DFT results

HSE06-D3(BJ)//r²SCAN+rVV10 run on noncrystalline SiO2 with a mixed termination of Me3SiO (2.1 per nm²) and OH (2.1 per nm²), etch step (*O)3Si(OSi(CH3)3) + HCl(g) → (*O)3SiCl + Si(CH3)3(OH)(g) (HCl replacing OSi(CH3)3), four-coordinate Si site, Si-O = 1.59/1.61/1.65/1.65 Å in the initial state, 1.59 Å bond dissociates, 1.45 nm² periodic cell (remark: one patch of a glass that a learned potential made; one site of one small amorphous model; the saddle covers only a later part of the step) finished: calculated band gap of the thin slab at the transition state, including surface states = 6.64 eV
HSE06-D3(BJ)//r²SCAN+rVV10 run on H-Ge(100) surface (2×1, 1 H on each dimer atom), etch step (*Ge)GeBr3 → *GeBr + GeBr2(g) (GeBr2 leaving; once the site has reacted with 2 HBr), simulation cell of 1.28 nm² (remark: its k-points omit Γ, so the gap may be too wide) finished: calculated thin-slab bandgap (before the etch step, surface states included) = 1.73 eV, position of the slab's highest filled level prior to reaction, with the vacuum level set to zero = -5.65 eV, slab LUMO energy vs. vacuum before the reaction step = -3.92 eV
HSE06-D3(BJ)//r²SCAN+rVV10 run on (10-10)-oriented β-Si3N4 covered by NH2 and NH species at respective areal densities of 4.5 and 4.5 per nm², etch step (*N)3Si(NH2) + HCl(g) → (*N)2SiCl(NH2) + *NH (HCl breaking the Si-N back bond), simulation cell of 1.32 nm² (remark: the saddle covers only a later part of the step) finished: calculated band gap of the thin slab at the transition state, including surface states = 4.66 eV